Computed values

LiMgHgAs (F-43m, #216); r2SCAN+D3(BJ) (remark: doubtful: it includes the strain energy of another functional's geometry); formation energy -0.44 eV/atom
Ti3Ni (P4/mmm, #123); RPA@r2SCAN; formation energy -0.17 eV/atom